Calculated properties

## alpha-TeO2 in P4_12_12, tetragonal, K interstitial
DD-RSH-CAM results
remark: this charge state isn't settled
nearest-neighbor K-O distance (charge state +1): 2.37 Å
nearest-neighbor K-O distance (charge state -1): 2.48 Å

## Pb2ZrTiO6 in R3m, rhombohedral, K on the Zr site
r2SCAN results
remark: this charge state isn't settled
nearest-neighbor K-O distance (charge state +1): 2.38 Å
potassium displacement from the lattice site in the +1 charge state: 0.70 Å
nearest-neighbor K-O distance (charge state -1): 2.48 Å
potassium displacement from the lattice site in the -1 charge state: 0.93 Å
nearest-neighbor K-O distance (charge state -3): 2.31 Å
potassium displacement from the lattice site in the -3 charge state: 0.20 Å